First-principles data

r2SCAN+rVV10 gives PdCuIn (P-6m2) (with the lattice vectors of AgCuIn) an average DOS within approximately ±0.4 eV of the Fermi level of 0.348 states/eV per atom.
r2SCAN+SOC predicts that TaNb2Mo3 (I4/mmm) (67% unlike-species pairs, I4/mmm ordering) has an average DOS within approximately ±0.4 eV of the Fermi level of 0.695 states/eV per atom.
HSE06 predicts that Mo4TiSTe9 (Cm) has an average DOS within approximately ±0.4 eV of the Fermi level of 0.219 states/eV per atom.
r2SCAN predicts that iridium monophosphide (Pnma) has an average DOS within approximately ±0.4 eV of the Fermi level of 0.350 states/eV per atom.
r2SCAN predicts that Hf2Zr2CrN5 (Immm) (spins ferromagnetic) has an average DOS within approximately ±0.4 eV of the Fermi level of 0.303 states/eV per atom, a spin polarization ratio near the Fermi energy of 6.18 % and a maximum site-projected spin moment of 2.812 μ_B.
HSE06 predicts that V6WPd (Fmmm) has an average DOS within approximately ±0.4 eV of the Fermi level of 0.650 states/eV per atom.
r2SCAN gives Cr4FeCoAl6 (Amm2) (with the lattice vectors of FeRu4CoAl6) (remark: doubtful) an average DOS within approximately ±0.4 eV of the Fermi level of 0.349 states/eV per atom, a spin polarization ratio near the Fermi energy of -42.16 % and a maximum site-projected spin moment of 2.968 μ_B.
PBEsol gives HfZr2Mg3 (I4/mmm) (-3% biaxial (110) strain at constant perpendicular cell length) an average DOS within approximately ±0.4 eV of the Fermi level of 0.684 states/eV per atom, a strain energy Es of 20.25 meV/atom and a mean in-plane stress σ∥ (positive = tensile) of -5.521 GPa.
HSE06 gives Ge3Pb8C (P3m1) an average DOS within approximately ±0.4 eV of the Fermi level of 0.218 states/eV per atom.
r2SCAN predicts that MgNiGaO4 (Imma) has an average DOS within approximately ±0.4 eV of the Fermi level of 0.135 states/eV per atom, a spin polarization ratio near the Fermi energy of 99.48 % and a maximum site-projected spin moment of 0.907 μ_B.
HSE12s gives Fe2Co7Pt3 (Cm) an average DOS within approximately ±0.4 eV of the Fermi level of 0.277 states/eV per atom, a spin polarization ratio near the Fermi energy of -26.97 % and a maximum site-projected spin moment of 3.577 μ_B.
HLE17 gives Ba3MnSb2O6 (P-3m1) (at 9 GPa) an average DOS within approximately ±0.4 eV of the Fermi level of 0.192 states/eV per atom, a spin polarization ratio near the Fermi energy of 19.03 % and a maximum site-projected spin moment of 4.480 μ_B.
r2SCAN predicts that Ga6N3PAs2 (P3m1) has an average DOS within approximately ±0.4 eV of the Fermi level of 0.072 states/eV per atom.
WC gives TaNb2Cu2Al7 (Cm) an average DOS within approximately ±0.4 eV of the Fermi level of 0.544 states/eV per atom.
MS1 gives Pt3ZrTeSe7 (P3m1) (uniaxial [11-20] strain of +3%) an average DOS within approximately ±0.4 eV of the Fermi level of 0.256 states/eV per atom.
HSE06 gives Pt10NiPd (P2/m) an average DOS within approximately ±0.4 eV of the Fermi level of 0.670 states/eV per atom, a spin polarization ratio near the Fermi energy of -3.94 % and a maximum site-projected spin moment of 1.537 μ_B.
r2SCAN predicts that Ni6PtPd (Cm) has an average DOS within approximately ±0.4 eV of the Fermi level of 1.117 states/eV per atom, a spin polarization ratio near the Fermi energy of -71.62 % and a maximum site-projected spin moment of 0.893 μ_B.
PBEsol gives VAu6Zn (P4/mmm) an average DOS within approximately ±0.4 eV of the Fermi level of 0.632 states/eV per atom and a maximum site-projected spin moment of 2.310 μ_B.
PBEsol predicts that V2IrCo (R-3m) (remark: not the ground state) has an average DOS within approximately ±0.4 eV of the Fermi level of 1.734 states/eV per atom, a highest Γ-point phonon frequency of the simulation cell of 233.8 cm^-1 and a maximum site-projected spin moment of 1.353 μ_B.
r2SCAN predicts that Zr3Co4Si4 (Immm) ((001)-plane biaxial strain: -2.4%) has an average DOS within approximately ±0.4 eV of the Fermi level of 0.612 states/eV per atom and a mean in-plane stress σ∥ (positive = tensile) of -10.24 GPa.
MGGAC gives VCoGe (Pnma) ((001)-plane biaxial strain: -2.4%) (remark: doubtful: the average over energy may be far from the value at the Fermi level itself, and can even change the other way) an average DOS within approximately ±0.4 eV of the Fermi level of 0.727 states/eV per atom.
HSE06 gives Nb3WSi2C6 (P3m1) (+3% shear deformation between [11-20] and [0001]) (remark: doubtful: the average over energy may be far from the value at the Fermi level itself, and can even change the other way) an average DOS within approximately ±0.4 eV of the Fermi level of 0.303 states/eV per atom.
HSE06 gives Ir7Co (I4/mmm) an average DOS within approximately ±0.4 eV of the Fermi level of 0.654 states/eV per atom and a maximum site-projected spin moment of 2.428 μ_B.
vdW-DF predicts that Ag12In3Sn (P4/mmm) has an average DOS within approximately ±0.4 eV of the Fermi level of 0.320 states/eV per atom.